InGaZnO4 (amorphous), O atom (bonded to 1 In, 2 Ga and 1 Zn; 2.69 Å from the defect) at an O vacancy holding two H (charge 0; as two H on metals; the missing O was bonded to 2 In and 1 Ga; nearest metals In at 2.0 Å, Ga at 2.0 Å, In at 2.9 Å, Ga at 3.6 Å and Ga at 3.9 Å) by r²SCAN (remark: not checked against measurements; a learned potential made the glass; includes a lasting rearrangement of the glass; with the core hole its sign may differ) => initial-state O 1s binding-energy shift (relative to its element's mean in the defect-free film) 0.51 eV, initial-state O 1s binding-energy shift (relative to the same atom without the defect) -0.04 eV